Relaxed structures from a DFT study of Ca on Zr's site next to Hf on Zr's site in ZrO2 (P21/c)

They can include metastable forms, forms that only their symmetry keeps from distorting, and reference structures, such as a clean host or a free molecule. Many lattices were held, and may come from another functional. Learned potentials proposed many of the starting structures, and made any amorphous part.

A supercell with the defect (1 Ca, 1 Hf, 96 O and 46 Zr atoms, charge -2), relaxed in r2SCAN:
144
Lattice="-4.2917 -10.4497 -5.2508 4.2917 -10.4497 5.2508 -11.1685 5.2249 5.2802" pbc="T T T"
Zr -3.394 -10.231 -3.738
O -4.985 -9.109 -2.715
O -4.495 -11.782 -2.477
O -4.491 -6.593 -2.522
O -2.623 -14.773 -1.827
O -7.789 -9.567 -1.803
O -2.624 -9.561 -1.824
O -2.653 -4.392 -1.806
Zr -6.06 -10.671 -1.51
Zr -6.049 -5.448 -1.527
Zr -3.828 -13.278 -1.104
Zr -8.973 -8.056 -1.088
Zr -3.826 -8.067 -1.102
O -2.09 -17.39 -0.778
O -7.257 -12.178 -0.792
O -2.117 -12.161 -0.796
O -12.386 -6.958 -0.791
O -7.248 -6.955 -0.796
O -2.1 -6.969 -0.807
O -5.397 -14.395 -0.114
O -0.249 -14.393 -0.124
O -10.538 -9.184 -0.1
O -5.406 -9.184 -0.1
O -0.233 -9.181 -0.121
O -10.524 -3.957 -0.101
O -5.413 -3.966 -0.102
O -0.234 -3.977 -0.114
O -0.164 -19.516 -0.004
O -4.925 -11.72 0.138
O -10.059 -6.496 0.14
O -4.912 -6.502 0.112
O -3.058 -13.955 0.806
O -8.211 -8.718 0.827
O -3.076 -8.732 0.807
O -13.282 -3.546 0.821
O -8.209 -3.487 0.831
O -3.079 -3.529 0.854
Hf -1.308 -18.081 1.097
Zr -6.497 -12.851 1.118
Zr -1.332 -12.843 1.105
Zr -11.648 -7.618 1.121
Zr -6.488 -7.621 1.111
Zr -1.343 -7.625 1.107
Zr -11.63 -2.395 1.129
Zr -6.482 -2.389 1.115
Zr -1.341 -2.385 1.078
Zr -4.238 -15.459 1.533
Zr 0.909 -15.452 1.52
Zr -9.407 -10.23 1.55
Zr -4.256 -10.236 1.539
Zr 0.925 -10.227 1.532
Zr -9.399 -5.006 1.541
Zr -4.263 -5.016 1.531
Zr 0.907 -5 1.516
Zr -4.239 0.23 1.527
O -2.527 -16.567 1.828
O -2.552 -11.356 1.834
O -7.681 -11.334 1.837
O -7.668 -6.095 1.814
O -2.539 -6.126 1.833
O -7.681 -0.876 1.83
O -2.535 -0.886 1.836
O -12.821 -6.12 1.859
O -5.81 -14.329 2.522
O -0.676 -14.346 2.499
O -10.972 -9.091 2.533
O -5.831 -9.108 2.523
O -0.783 -9.103 2.493
O -10.963 -3.882 2.536
O -5.825 -3.883 2.522
O -0.669 -3.887 2.512
O -5.822 1.348 2.52
O -0.21 -11.8 2.74
O -5.346 -6.58 2.741
O -0.193 -6.562 2.744
O -5.332 -17.02 2.764
O -5.354 -11.794 2.764
O -10.492 -11.744 2.786
O -10.483 -6.559 2.766
O -10.49 -1.343 2.771
O -5.352 -1.342 2.758
O -3.482 -14.79 3.448
O -8.639 -9.567 3.447
O 1.525 -9.504 3.369
O -8.643 0.904 3.442
O -8.617 -14.789 3.458
O -3.508 -9.58 3.452
O -3.502 -4.356 3.456
O -8.636 -4.345 3.453
Zr -6.915 -15.893 3.746
Zr -1.756 -10.66 3.728
Zr -6.914 -5.449 3.741
Zr -1.769 -5.441 3.734
Zr -6.929 -0.209 3.74
Zr -12.074 -10.666 3.768
Zr -6.918 -10.666 3.754
Zr -12.069 -5.449 3.757
Zr -12.074 -0.226 3.759
Zr 0.465 -8.054 4.145
Zr -9.829 -13.284 4.184
Zr -4.671 -13.277 4.165
Zr 0.495 -13.281 4.172
Zr -9.829 -8.053 4.173
Zr -4.685 -8.057 4.163
Zr -9.827 -2.833 4.177
Zr -4.684 -2.837 4.166
Zr -9.865 2.431 4.163
O -8.083 -6.989 4.413
O -2.955 -6.963 4.448
O 2.175 -12.306 4.49
O -8.104 -12.164 4.476
O -2.955 -12.176 4.459
O -8.109 -1.715 4.456
O -1.101 -9.175 5.149
O -6.256 -3.956 5.14
O -6.246 -9.185 5.155
O -5.769 -6.483 5.345
O -10.925 -11.69 5.404
O -5.764 -11.718 5.39
O -0.626 -11.713 5.379
O -10.951 -6.506 5.379
O -0.644 -6.471 5.386
O -10.929 -1.279 5.398
O -5.772 -1.27 5.392
O -10.848 3.893 5.481
O -9.068 -8.746 6.069
O -3.92 -8.714 6.073
O 1.251 -8.721 6.072
O -9.056 -3.485 6.064
O -3.912 -3.5 6.066
O -9.044 1.697 6.071
Zr -7.347 -7.59 6.385
Zr -2.198 -7.61 6.368
Zr -7.337 -2.385 6.385
Zr -5.119 -10.216 6.802
Zr -5.126 -5.016 6.805
O -8.583 -6.14 6.961
O -8.544 -11.356 7.102
O -3.354 -6.084 7.073
O -8.546 -0.894 7.112
O -6.582 -3.787 7.747
O -6.718 -9.129 7.79
O -6.089 -6.633 7.924
Ca -7.768 -5.39 9.011
